Simulation summary

Within r2SCAN+rVV10, CsTlHgCl4 (P21/m) is found to have a mean Bader basin volume (Cs) of 38.0 Å³, a mean Bader basin volume (Tl) of 30.0 Å³, a mean Bader basin volume (Hg) of 22.7 Å³ and a mean Bader basin volume (Cl) of 31.6 Å³. Within r2SCAN+rVV10, C7H12N2O2 (P-1) is found to have an electron mass (at 28° from [1−10]) of 2.4 m_e, an electron mass (at 10° from [11−1]) of 8.0 m_e and an electron mass (at 26° from the normal to the bc plane) of 10 m_e. FeNbNi (#74) was studied in DFT-r2SCAN, where its volume equals 13.2 Å³/atom. Au3NbPd12 (#123) was studied in DFT-r2SCAN, where its mean Bader basin volume (Nb) equals 12.4 Å³, its mean Bader basin volume (Pd) equals 15.3 Å³ and its mean Bader basin volume (Au) equals 17.4 Å³. Within DFT-r2SCAN, Ca2(BO3)Cl (P21/c) is found to have a r2SCAN gap without the coupling of 5.33 eV. Within DFT-r2SCAN, CaLi2O7Ta2 (#139) is found to have a theoretical least direct gap of 3.17 eV and a theoretical band gap with spin-orbit coupling of 2.66 eV. As2Co2Cs (#139) was studied in DFT-r2SCAN, where its permittivity at 633 nm (ε1) equals -1.2 and its permittivity at 633 nm (ε2) equals 15. C10H5N3O2 (#33) was studied in r2SCAN+rVV10, where its mean Bader basin volume (C) equals 9.8 Å³, its mean Bader basin volume (H) equals 5.6 Å³, its mean Bader basin volume (O) equals 16.0 Å³ and its mean Bader basin volume (N) equals 16.7 Å³. BaIrSb2 (#63) was studied in r2SCAN+rVV10, where its mean Bader basin volume (Ba) equals 26.6 Å³, its mean Bader basin volume (Ir) equals 24.9 Å³ and its mean Bader basin volume (Sb) equals 28.3 Å³. MgSeO3·6H2O (#146) was studied in DFT-r2SCAN, where its r2SCAN gap without the coupling equals 5.58 eV. Within r2SCAN+rVV10, Gd(C2O4)Cl·3H2O (#14) is found to have a bulk modulus of 37 GPa. dysprosium tungstate (Dy2W3O12) (#15) was studied in DFT-r2SCAN, where its elastic constant (C44) equals 38.7 GPa, its elastic constant (C55) equals 31.5 GPa, its elastic constant (C66) equals 44.8 GPa, its elastic constant (C15) equals 3.9 GPa, its elastic constant (C25) equals 6.8 GPa and its elastic constant (C35) equals -14.1 GPa. BaSr2Pt9 (R-3m) was studied in DFT-r2SCAN (remark: metallic, and in good metals electrons carry most of the heat), where its bulk over shear modulus equals 2.38, its longitudinal sound speed equals 3.95 km/s, its transverse sound speed equals 2.05 km/s, its mean sound speed equals 2.29 km/s, its Debye temperature equals 253 K and its minimum lattice thermal conductivity equals 0.62 W/(m K). Within r2SCAN+rVV10, B4Br5La4 (#12) is found to have a wavelength (dip in reflectance) of 430 nm and a reflectance (dip in reflectance) of 16 %. IrPdScSn (#216) was studied in DFT-r2SCAN, where its absorption of a small sphere in water (400 to 700 nm) equals 15 μm²/μm³ and its absorption of a small sphere in water (700 to 1350 nm) equals 10 μm²/μm³. Mg2Sr (#227) was studied in DFT-r2SCAN, where its reflectance (450 nm) equals 48 %, its reflectance (550 nm) equals 77 %, its reflectance (633 nm) equals 81 % and its reflectance (650 nm) equals 81 %.